| crystal | symmetry | system | theory | remark | CBM effective mass [m0] | experimental value |
|---|---|---|---|---|---|---|
| h-boron nitride | - | at 1.5 GPa | DFT (r2SCAN) | - | 0.49 | - |
| ordered Hf0.5Zr0.5O2 | #11 | +2.25% shear strain between [001] and [010] | DFT (PBE) | - | 0.90 | - |
| HfZr2GeO8 | #25 | - | mBJ | - | 0.49 | - |
| ordered Sn0.5Ge0.5O2 | #113 | - | DFT (PBEsol) | - | 0.19 | - |
| WSSe | #156 | +2.4% biaxial strain in the (0001) plane | PBE+D3(BJ) | - | 0.42 | - |
| pre-perovskite lead titanate | - | +2% uniaxial strain along [001], other dimensions held | DFT (PBE) | - | 1.07 | - |
| B3 aluminum phosphide | - | - | DFT (PBEsol) | - | 0.32 | - |
| potassium tantalate | #221 | -1.2% biaxial strain in the (001) plane | SCAN | - | 0.41 | unstrained KTaO3 (perovskite, Pm-3m): electron mass 0.8 m_e (density-of-states, Seebeck coefficient) |
| BaGe6N8 | #44 | - | DFT (PBE) | doubtful | 0.77 | - |
| Na4SSe | P4/mmm | -2% biaxial strain in the (001) plane | r²SCAN+D3(BJ) | - | 0.29 | - |
| CsHgAs3O6 | #146 | -1% biaxial strain in the (0001) plane | TPSS | - | 0.97 | - |
| TaSb2VO10 | #38 | - | DFT (PBEsol) | - | 0.48 | - |